First-principles data

otherwise H-covered Si(110), reaction SiH2Cl2(g) → SiH2Cl* + Cl* (dissociative adsorption) at two bonded surface atoms (bare Si and bare Si), 1.25 nm² cell | transition-state theory on HSE06-D3(BJ)//r²SCAN+rVV10 with a CCSD(T) cluster correction (remark: r2SCAN+rVV10 missed its lab check on barriers) | log10 k (s⁻¹) for barrier crossing from the adsorbed state, 800 °C: 11.2 | log10 k (s⁻¹) for barrier crossing from the adsorbed state, 1000 °C: 11.3
alpha-cristobalite SiO₂ (101) surface, single silanol coverage 4.9 /nm², reaction O-Zr(NMe2)3* + H → O-Zr(NMe2)2* + HNMe2 (ligand's removal by a hydrogen atom; following O-H* + Zr(NMe2)4 → O-Zr(NMe2)3* + HNMe2; the grafted Zr is bonded to one O and one OH of the surface), periodic surface cell, 1.63 nm² | transition-state theory on r²SCAN+rVV10 (remark: not checked against measurements; a lower path may exist; an electron probably moves on adsorption; the surface has already gained unpaired spins) | log10 k (s⁻¹) for barrier crossing from the adsorbed state, 100 °C: 10.2 | log10 k (s⁻¹) for barrier crossing from the adsorbed state, 200 °C: 10.8 | log10 k (s⁻¹) for barrier crossing from the adsorbed state, 300 °C: 11.1 | log10 k (s⁻¹) for barrier crossing from the adsorbed state, 400 °C: 11.4
adsorbate-free Si(001)-(2×1), reaction Ge (adatom) + Si (top layer) → Ge (top layer) + Si (adatom) (an adatom's exchange into the top layer), periodic surface cell, 2.36 nm² | transition-state theory on rev-vdW-DF2//r²SCAN+rVV10 (remark: not checked against measurements; a bare dimer is flat rather than buckled in some state; a structure isn't fully relaxed; its electronic state is in doubt; the path was followed in a higher electronic state) | log10(k/s⁻¹) at 400 °C: 3.6 | log10(k/s⁻¹) at 600 °C: 5.7 | log10(k/s⁻¹) at 800 °C: 7.0 | log10(k/s⁻¹) at 1000 °C: 7.9